{"compound": "orthorhombic ordered W0.75Mo0.25S2", "space_group": "Pmm2", "system": "(010) biaxial strain, ε = +0.8%", "method": "PBE+D3(BJ)", "remark": "doubtful", "mean electron effective mass [m_e]": 0.63}
{"compound": "Fe5NiSnGe", "space_group": "Amm2", "method": "GGA-PBE", "calculated band gap [eV]": 0.0}